Simulation summary

crystal  space group  system  functional  result
Au<sub>2</sub>YMg  P6<sub>3</sub>/mmc  -  SOGGA  calculated band gap 0.00 eV
V2CrGaO6  R3  -  HISS  calculated gap between filled and empty levels 3.986 eV; largest spin moment on one atom 2.575 μB
AlHg<sub>2</sub>RbTe<sub>4</sub>  I222  -  r²SCAN  volume 38.1 Å³/atom
CuAu<sub>3</sub>La<sub>2</sub>  Pmm2  point defect Ni<sub>Au</sub> (next to 3 Au), 1 in every 12 substituted  WC  density of states within about 0.4 eV of the Fermi level 0.685 states/eV per atom